First-principles data

Task: estimate the HSE06-D3(BJ)//r²SCAN+rVV10 result for an inhibitor layer of aniline (bound by aniline + OH* → C6H6N* + H2O) on hydroxylated monoclinic ZrO2(-111), with 4.5 bridging OH per nm² (1.33 nm² cell) (remark: r2SCAN+rVV10 missed its lab check on layers' densities and losses).
Answer: mean reaction energy of the molecules added between 0 and 0.8 per nm² -0.19 eV, mean reaction energy of the molecules added between 0.8 and 1.5 per nm² -0.31 eV, mean reaction energy of the molecules added between 1.5 and 2.3 per nm² -0.27 eV and mean reaction energy of the molecules added between 2.3 and 3 per nm² 0.39 eV